Computed values

Within PBEsol, TiRhCuSn in F-43m is found to have a heat of formation of -0.5 eV per atom.

Within rVV10, IrClBr3 in Cc (remark: doubtful) is found to have a heat of formation of -0.5 eV per atom.

Within r2SCAN+D3(BJ), WNbZrSnS8 in P-1 is found to have a heat of formation of -1.0 eV per atom.

Within PET-OMat-S+D3(BJ) (machine-learned potential), Ba3GaN3 in P63/m is found to have a heat of formation of -0.6 eV per atom.

Within PBEsol, Sr3ZnO4 in I-42m is found to have a heat of formation of -2.3 eV per atom.

Lu2Ir3Ga in R-3m was studied in optB88-vdW (remark: doubtful: it includes the strain energy of another functional's geometry), where its heat of formation equals -0.9 eV per atom.

Within vdW-DF-cx, TiWAu in P-3m1 is found to have a heat of formation of -0.1 eV per atom.

RbPbBr3 in Pnma was studied in r2SCAN, where its heat of formation equals -1.6 eV per atom.

Within LDA, TiWSSe3 in P3m1 (remark: doubtful: it includes the strain energy of another functional's geometry) is found to have a heat of formation of -0.8 eV per atom.

MgSi5 in P-6m2 was studied in mBEEF, where its heat of formation equals 0.6 eV per atom.

Within r2SCAN, SnPbSi in P3m1 is found to have a heat of formation of 0.2 eV per atom.

Within PET-OMat-S (machine-learned potential), Hg6S2SeTe3 in P3m1 is found to have a heat of formation of -0.1 eV per atom.

AgCd2GaTe4 in Pmn21 was studied in HSE06, where its heat of formation equals -0.5 eV per atom.

Within MACE-MPA-0 (machine-learned potential), TiMnIrNi in Pmmm (remark: not the ground state) is found to have a heat of formation of -0.5 eV per atom.

Within PBEsol, ordered CdS0.25Se0.5Te0.25 in R3m is found to have a heat of formation of -0.4 eV per atom.

Ga2Al2As3Bi in R3m was studied in SCAN (remark: doubtful: it includes the strain energy of another functional's geometry), where its heat of formation equals -0.3 eV per atom.

Within r2SCAN+D4, Ca2Ag in I4/mmm is found to have a heat of formation of -0.1 eV per atom.

Within MS0, In3Ga3SSe5 in Cm (remark: doubtful: it includes the strain energy of another functional's geometry) is found to have a heat of formation of -0.5 eV per atom.

Within LDA, Ti3MoIr2 in Cmmm is found to have a heat of formation of -0.8 eV per atom.

Ta2Ru3Al in P4/mmm was studied in r2SCAN, where its heat of formation equals -0.6 eV per atom.

CaGa2O4 in P21 was studied in HSE06, where its heat of formation equals -2.3 eV per atom.

Ca4RuN4 in P-1 was studied in AM05 (remark: doubtful: it includes the strain energy of another functional's geometry), where its heat of formation equals -0.9 eV per atom.

Within AM05, Y2Pt3Zn in R-3m is found to have a heat of formation of -1.0 eV per atom.

Be2Zn5S5Te2 in R3m was studied in PET-OMat-S (machine-learned potential), where its heat of formation equals -0.6 eV per atom.

Within LDA, Rb2YScS4 in P2/m is found to have a heat of formation of -2.0 eV per atom.

K2BiO3F in I4mm was studied in SevenNet-0 (machine-learned potential), where its heat of formation equals -1.6 eV per atom.

FePtRhGe in F-43m was studied in PBEsol, where its heat of formation equals -0.2 eV per atom.

In4Al4NAs7 in R3m was studied in PET-MAD-S 1.6 (machine-learned potential), where its heat of formation equals -0.4 eV per atom.

Cd2GeTe4 in I-4 was studied in HSE06, where its heat of formation equals -0.4 eV per atom.

Within PBEsol, IrCu2 in P-62m is found to have a heat of formation of 0.3 eV per atom.

Zn2AlGa3O8 in R-3m was studied in SevenNet-0 (machine-learned potential), where its heat of formation equals -2.0 eV per atom.

ordered Cd2Se0.5S0.5Po in I-4 was studied in rSCAN, where its heat of formation equals -0.5 eV per atom.